Simulation summary

| crystal | space group | case | functional | result |
|---|---|---|---|---|
| intermetallic MnCo4Ni4 | I4/mmm, tetragonal | (100) surface, 7.4-Å-thick slab | DFT-PBEsol | mean distance to the nearest neighbour 2.381 Å; distance between the film's outermost nuclei 6.025 Å; shortest distance between two atoms 2.301 Å |
| intermetallic Ag3CuIn8 | P422, tetragonal | neutral vacant In site (Va_In), 24-atom simulation cell | DFT-r2SCAN | density of states within about 0.4 eV of the Fermi level 0.389 states/eV per atom |
| lead tin sulfide Pb5SnS6 | C2/m, monoclinic | (010) surface, 12.5-Å-thick slab | DFT-HSE06 | calculated smallest direct gap 1.540 eV |
| scandium silver selenide ScAgSe2 | R3m, rhombohedral | Te-for-Se substitution (Te_Se) (6-fold site), 1 of 14 replaced | DD-RSH-CAM | calculated widest gap near the Fermi level 1.996 eV; calculated gap between filled and empty levels 1.996 eV |